Computed values

Formula; Space group; Case; Theory; Remark; Substitution energy [eV]
Si5C3; Pm; As substituting for Si (site 4 of 5), 1 in 20; LDA; -; 0.85
Mo2WNbS8; P1; phosphorus on the sulfur site (site 5 of 8), 1 in 24; r2SCAN+D3(BJ); -; 1.94
SnZnAu2Te4; I-42m; indium on the tin site, 1 in 4; optB88-vdW; doubtful: it includes the strain energy of another functional's geometry; -0.54
hexagonal WSi2; P6222; In substituting for Si, 1 in 18; r2SCAN; -; 1.99
RuAl (ruthenium aluminide); P4/mmm; gold on the ruthenium site, under +3% of biaxial strain in the (001) plane, 1 in 16; PET-MAD-S 1.6 (machine-learned potential); -; -0.44
Cd6SnSb; P4/mmm; Al substituting for Sn, 1 in 4; PET-OMAD-S (machine-learned potential); -; 0.28
MoTiTe4; P-6m2; antimony on the molybdenum site, 1 in 4; PET-OMat-S (machine-learned potential); doubtful: it includes the strain energy of another functional's geometry; 2.40
HfZr4C2N3; Cm; B substituting for C (next to 2 Hf and 4 Zr), 1 in 6; r2SCAN; -; 1.01
Ti5Ga4; P63/mcm; Ge substituting for Ga (9-fold site), 1 in 16; PET-MAD-S 1.6 (machine-learned potential); -; -0.69
Zn2CdO3; P3m1; lanthanum on the cadmium site, 1 in 4; PBE+D3; doubtful: it includes the strain energy of another functional's geometry; -4.21
α-LiAlO2; R-3m; Pb substituting for Al, under -0.75% of biaxial strain in the (0001) plane ({111} on the underlying cubic axes), 1 in 7; AM05; doubtful: it includes the strain energy of another functional's geometry; 9.94
AlScN2; P-3m1; gallium on the aluminum site (site 1 of 2), 1 in 12; LDA; doubtful: it includes the strain energy of another functional's geometry; 2.52
AlGa3N4; P3m1; arsenic on the nitrogen site (site 3 of 4), 1 in 16; r2SCAN; doubtful: it includes the strain energy of another functional's geometry; 3.67
TaTiC2; R-3m; vanadium on the tantalum site, 1 in 8; r2SCAN; -; 0.56
FeSi-type ruthenium monosilicide; P213; nickel on the ruthenium site, 1 in 32; r2SCAN; -; 0.66
HgCdSeTe; R3m; aluminum on the cadmium site, 1 in 7; PET-OMAD-S (machine-learned potential); -; -0.44